I4/mmm ZrAl3(001) on Pnma PbCl2(100); r2SCAN+rVV10 with HSE06 band edges (remark: this method failed a lab check: a barrier's change between two metals on one substrate); EF − Ev at the interface: 2.43 eV
crystalline Zr3MoC4 on amorphous ZrO2 with 7 O/nm² between them; r2SCAN with HSE06 band edges (remark: a learned potential made the glass; doubtful); EF − Ev at the interface: 4.071 eV
Ba gate electrode on a-HfO2; r2SCAN with HSE06 band edges (remark: a learned potential made the glass; doubtful); EF − Ev at the interface: 4.571 eV
crystalline Hf3VC4 gate electrode on a-HfO2, interfacial oxygen 7 nm⁻²; r2SCAN with HSE06 band edges (remark: a learned potential made the glass; doubtful); EF − Ev at the interface: 4.142 eV